We ran r2SCAN+rVV10 on the (100) surface of MgHgSn2P4 (space group I-4) and found that its E_vac − E_VBM is 5.29 eV.

When the (0 2 1) facet of As4Se4 (space group P21/c) is calculated with r2SCAN+rVV10, the E_vac − E_VBM is 5.40 eV.

We ran r2SCAN+rVV10 on the (021) surface of MgSO4 (space group Pnma) and found that its E_vac − E_VBM is 7.95 eV.

When the (1 0 0) facet of Cu2SiSeS2 (space group Imm2) is calculated with r²SCAN, the E_vac − E_VBM is 5.39 eV.

When the (10-10) facet of Li3FeSi2O7 (space group P63) is calculated with r²SCAN, the E_vac − E_VBM is 5.28 eV.

When the (1 0 0) facet of Cd2ZnS3 (space group Imm2) is calculated with r²SCAN, the E_vac − E_VBM is 6.25 eV.

We ran r2SCAN+rVV10 on the (100) surface of Hg2CdTeSe2 (space group Cmc21) and found that its E_vac − E_VBM is 5.56 eV.

When the (0001) facet of ilmenite-type ZnTiO3 is calculated with r²SCAN, the E_vac − E_VBM is 6.59 eV.

When the (0 0 1) facet of CuHg2AlS4 (space group I-42m) is calculated with r²SCAN, the E_vac − E_VBM is 5.12 eV.

We ran r²SCAN on the (1 3 0) facet of ordered Mg0.8Hg0.2S (space group I4/m) and found that its E_vac − E_VBM is 5.31 eV.

We ran r²SCAN on the (010) surface of KScSiO4 (space group Pnma) and found that its E_vac − E_VBM is 5.62 eV.

When the (1 0 0) facet of AgAsSe (space group Pbcn) is calculated with r²SCAN, the E_vac − E_VBM is 4.82 eV.

When the (10-12) facet of NaRhTe2 (space group P-3m1) is calculated with r²SCAN, the E_vac − E_VBM is 4.34 eV.

When the (0 1 0) facet of Ca2Ta2O7 (space group Cmcm) is calculated with r²SCAN, the E_vac − E_VBM is 5.86 eV.

We ran r2SCAN+rVV10 on the (010) surface of Ca2BiO2(AsO4) (space group Cmc21) and found that its E_vac − E_VBM is 7.25 eV.

We ran r²SCAN on the (100) surface of BaIn4Se7 (space group Pmn21) and found that its E_vac − E_VBM is 5.06 eV.